First-principles data

Fe6LiGe6 in P6/mmm (double counting: fixed, kelvin: 600) was studied in PBEsol+DMFT at 600 K with a fixed double counting, paramagnetic, where its energy gap from paramagnetic DMFT equals 0.0 eV, its mass enhancement m*/m from DFT+DMFT equals 3.1, its γ per formula unit (DMFT) equals 222.9 mJ/(mol K²), its largest persistent on-site moment along one axis in the paramagnetic DMFT solution equals 1.3 Bohr magnetons and its maximum DMFT instantaneous local moment √⟨m_z²⟩ equals 2.05 Bohr magnetons. Within PBEsol+DMFT at 600 K, paramagnetic, Li2Mg4NiMnO8 in C2/m (double counting: following, kelvin: 600) is found to have an energy gap from paramagnetic DMFT of 2.2 eV, a largest persistent on-site moment along one axis in the paramagnetic DMFT solution of 3.0 Bohr magnetons and a maximum DMFT instantaneous local moment √⟨m_z²⟩ of 3.23 Bohr magnetons. LaCo2As2 in I4/mmm (u: 6.6, double counting: fixed, kelvin: 600) was studied in PBEsol+DMFT at 600 K with U = 6.6 eV and a fixed double counting, paramagnetic, where its energy gap from paramagnetic DMFT equals 0.0 eV, its mass enhancement m*/m from DFT+DMFT equals 1.8, its γ per formula unit (DMFT) equals 42.7 mJ/(mol K²), its largest persistent on-site moment along one axis in the paramagnetic DMFT solution equals 0.5 Bohr magnetons and its maximum DMFT instantaneous local moment √⟨m_z²⟩ equals 1.44 Bohr magnetons. Within PBEsol+DMFT at 600 K, paramagnetic, Fe2CaO5 in Pmmn (double counting: following, kelvin: 600) is found to have an energy gap from paramagnetic DMFT of 1.0 eV, a largest persistent on-site moment along one axis in the paramagnetic DMFT solution of 3.7 Bohr magnetons and a maximum DMFT instantaneous local moment √⟨m_z²⟩ of 3.87 Bohr magnetons. Fe5Li9O14 in P-1 (double counting: fixed, kelvin: 600) was studied in PBEsol+DMFT at 600 K with a fixed double counting, paramagnetic, where its energy gap from paramagnetic DMFT equals 0.0 eV, its largest persistent on-site moment along one axis in the paramagnetic DMFT solution equals 3.8 Bohr magnetons and its maximum DMFT instantaneous local moment √⟨m_z²⟩ equals 3.94 Bohr magnetons. Within PBEsol+DMFT at 600 K, paramagnetic, CoLiN in Pnma (double counting: following, kelvin: 600) is found to have an energy gap from paramagnetic DMFT of 0.0 eV, a mass enhancement m*/m from DFT+DMFT of 1.5, a γ per formula unit (DMFT) of 6.3 mJ/(mol K²), a largest persistent on-site moment along one axis in the paramagnetic DMFT solution of 0.3 Bohr magnetons and a maximum DMFT instantaneous local moment √⟨m_z²⟩ of 1.60 Bohr magnetons. Within PBEsol+DMFT at 600 K with a fixed double counting, paramagnetic, TiTaCo4Al2 in R-3m (double counting: fixed, kelvin: 600) is found to have an energy gap from paramagnetic DMFT of 0.0 eV, a mass enhancement m*/m from DFT+DMFT of 1.8, a γ per formula unit (DMFT) of 44.6 mJ/(mol K²), a largest persistent on-site moment along one axis in the paramagnetic DMFT solution of 0.4 Bohr magnetons and a maximum DMFT instantaneous local moment √⟨m_z²⟩ of 1.58 Bohr magnetons. GaMnBa in P4/nmm (double counting: fixed, kelvin: 600) was studied in PBEsol+DMFT at 600 K with a fixed double counting, paramagnetic, where its energy gap from paramagnetic DMFT equals 0.0 eV, its largest persistent on-site moment along one axis in the paramagnetic DMFT solution equals 3.6 Bohr magnetons and its maximum DMFT instantaneous local moment √⟨m_z²⟩ equals 3.75 Bohr magnetons. Within PBEsol+DMFT at 600 K with a fixed double counting, paramagnetic, Sn4Ni5CoZr4 in P-42m (double counting: fixed, kelvin: 600) is found to have an energy gap from paramagnetic DMFT of 0.0 eV, a mass enhancement m*/m from DFT+DMFT of 2.5, a γ per formula unit (DMFT) of 45.6 mJ/(mol K²), a largest persistent on-site moment along one axis in the paramagnetic DMFT solution of 1.1 Bohr magnetons and a maximum DMFT instantaneous local moment √⟨m_z²⟩ of 1.60 Bohr magnetons. Within PBEsol+DMFT at 600 K, paramagnetic, YFe4Pt2 in P42/mnm (double counting: following, kelvin: 600) is found to have an energy gap from paramagnetic DMFT of 0.0 eV, a largest persistent on-site moment along one axis in the paramagnetic DMFT solution of 2.5 Bohr magnetons and a maximum DMFT instantaneous local moment √⟨m_z²⟩ of 2.82 Bohr magnetons. CrRbCl3 in P4/mbm (u: 3.9, double counting: following, kelvin: 600) was studied in PBEsol+DMFT at 600 K with U = 3.9 eV, paramagnetic, where its energy gap from paramagnetic DMFT equals 0.6 eV, its largest persistent on-site moment along one axis in the paramagnetic DMFT solution equals 3.9 Bohr magnetons and its maximum DMFT instantaneous local moment √⟨m_z²⟩ equals 3.99 Bohr magnetons. PtNi3 in R-3m (double counting: fixed, kelvin: 600) was studied in PBEsol+DMFT at 600 K with a fixed double counting, paramagnetic, where its energy gap from paramagnetic DMFT equals 0.0 eV, its mass enhancement m*/m from DFT+DMFT equals 2.1, its γ per formula unit (DMFT) equals 50.3 mJ/(mol K²), its largest persistent on-site moment along one axis in the paramagnetic DMFT solution equals 0.4 Bohr magnetons and its maximum DMFT instantaneous local moment √⟨m_z²⟩ equals 1.06 Bohr magnetons. Within PBEsol+DMFT at 600 K with a fixed double counting, paramagnetic, Co2NbGa in Fm-3m (double counting: fixed, kelvin: 600) is found to have an energy gap from paramagnetic DMFT of 0.0 eV, a mass enhancement m*/m from DFT+DMFT of 2.0, a γ per formula unit (DMFT) of 28.5 mJ/(mol K²), a largest persistent on-site moment along one axis in the paramagnetic DMFT solution of 0.6 Bohr magnetons and a maximum DMFT instantaneous local moment √⟨m_z²⟩ of 1.69 Bohr magnetons. Within PBEsol+DMFT at 600 K with a fixed double counting, paramagnetic, Ni4Co4Fe4Y in I4/mmm (double counting: fixed, kelvin: 600) is found to have an energy gap from paramagnetic DMFT of 0.0 eV, a largest persistent on-site moment along one axis in the paramagnetic DMFT solution of 2.3 Bohr magnetons and a maximum DMFT instantaneous local moment √⟨m_z²⟩ of 2.63 Bohr magnetons. RhNi2Co3 in Amm2 (double counting: fixed, kelvin: 600) was studied in PBEsol+DMFT at 600 K with a fixed double counting, paramagnetic, where its energy gap from paramagnetic DMFT equals 0.0 eV, its mass enhancement m*/m from DFT+DMFT equals 2.2, its γ per formula unit (DMFT) equals 101.8 mJ/(mol K²), its largest persistent on-site moment along one axis in the paramagnetic DMFT solution equals 1.1 Bohr magnetons and its maximum DMFT instantaneous local moment √⟨m_z²⟩ equals 1.71 Bohr magnetons. Within PBEsol+DMFT at 600 K with a fixed double counting, paramagnetic, Pt7FeCa2P3 in I-4m2 (double counting: fixed, kelvin: 600) is found to have an energy gap from paramagnetic DMFT of 0.0 eV, a largest persistent on-site moment along one axis in the paramagnetic DMFT solution of 2.9 Bohr magnetons and a maximum DMFT instantaneous local moment √⟨m_z²⟩ of 3.03 Bohr magnetons. Within PBEsol+DMFT at 600 K with a fixed double counting, paramagnetic, Sc4Fe2PdHg in R-3m (double counting: fixed, kelvin: 600) is found to have an energy gap from paramagnetic DMFT of 0.0 eV, a mass enhancement m*/m from DFT+DMFT of 1.5, a γ per formula unit (DMFT) of 27.3 mJ/(mol K²), a largest persistent on-site moment along one axis in the paramagnetic DMFT solution of 0.7 Bohr magnetons and a maximum DMFT instantaneous local moment √⟨m_z²⟩ of 1.87 Bohr magnetons. Co4KO8 in I4/m (u: 7.4, double counting: following, kelvin: 600) was studied in PBEsol+DMFT at 600 K with U = 7.4 eV, paramagnetic, where its energy gap from paramagnetic DMFT equals 0.0 eV, its mass enhancement m*/m from DFT+DMFT equals 1.8, its γ per formula unit (DMFT) equals 95.6 mJ/(mol K²), its largest persistent on-site moment along one axis in the paramagnetic DMFT solution equals 0.5 Bohr magnetons and its maximum DMFT instantaneous local moment √⟨m_z²⟩ equals 1.46 Bohr magnetons. NiK3O3 in C2/m (double counting: following, kelvin: 600) was studied in PBEsol+DMFT at 600 K with no U on the anions, paramagnetic, where its energy gap from paramagnetic DMFT equals 0.6 eV, its largest persistent on-site moment along one axis in the paramagnetic DMFT solution equals 2.1 Bohr magnetons and its maximum DMFT instantaneous local moment √⟨m_z²⟩ equals 2.21 Bohr magnetons. Co3LiS4 in I-42m (double counting: fixed, kelvin: 600) was studied in PBEsol+DMFT at 600 K with a fixed double counting, paramagnetic, where its energy gap from paramagnetic DMFT equals 0.0 eV, its mass enhancement m*/m from DFT+DMFT equals 2.4, its γ per formula unit (DMFT) equals 59.5 mJ/(mol K²), its largest persistent on-site moment along one axis in the paramagnetic DMFT solution equals 1.1 Bohr magnetons and its maximum DMFT instantaneous local moment √⟨m_z²⟩ equals 1.82 Bohr magnetons. Within PBEsol+DMFT at 600 K with a fixed double counting, paramagnetic, Co2KTe2 in I4/mmm (double counting: fixed, kelvin: 600) is found to have an energy gap from paramagnetic DMFT of 0.0 eV, a mass enhancement m*/m from DFT+DMFT of 2.0, a γ per formula unit (DMFT) of 42.9 mJ/(mol K²), a largest persistent on-site moment along one axis in the paramagnetic DMFT solution of 0.7 Bohr magnetons and a maximum DMFT instantaneous local moment √⟨m_z²⟩ of 1.56 Bohr magnetons. SmMnCoSiC in Amm2 was studied in PBEsol+DMFT at 600 K with a fixed double counting, paramagnetic (remark: 4f levels left out; 4f moments left out), where its energy gap from paramagnetic DMFT equals 0.0 eV, its mass enhancement m*/m from DFT+DMFT equals 2.2, its γ per formula unit (DMFT) equals 38.6 mJ/(mol K²), its instantaneous local moment (DFT+DMFT) equals 2.28 Bohr magnetons and its DMFT local moment m_loc on long timescales equals 1.3 Bohr magnetons. Within PBEsol+DMFT at 600 K, paramagnetic, NiFeO5As in C2/c (double counting: following, kelvin: 600) is found to have an energy gap from paramagnetic DMFT of 3.4 eV, a largest persistent on-site moment along one axis in the paramagnetic DMFT solution of 4.7 Bohr magnetons and a maximum DMFT instantaneous local moment √⟨m_z²⟩ of 4.75 Bohr magnetons. Within PBEsol+DMFT at 600 K with a fixed double counting, paramagnetic, Co3Li2 in P4/nmm (double counting: fixed, kelvin: 600) is found to have an energy gap from paramagnetic DMFT of 0.0 eV, a mass enhancement m*/m from DFT+DMFT of 3.2, a γ per formula unit (DMFT) of 121.8 mJ/(mol K²), a largest persistent on-site moment along one axis in the paramagnetic DMFT solution of 1.2 Bohr magnetons and a maximum DMFT instantaneous local moment √⟨m_z²⟩ of 1.72 Bohr magnetons.